DFT results

## HfO2 at Δμ(O) = −2 eV with an atom missing from a fourfold-coordinated site adjacent to aluminum
HSE06 results
first-electron trap depth: 1.69 eV
E_rel (first electron): 1.42 eV
optical ionisation energy of the first captured electron: 3.11 eV